Simulation summary

C15H12CoN6O3 in P-1, (100) slab, top layer N (out of CNH2), then N, C (out of C3NH), C, C, 2 C, H, C2NH (out of C3NH), C, C, NH, CH2 (out of CNH2) and H by r2SCAN+rVV10 -> specific surface energy 0.27 J m-2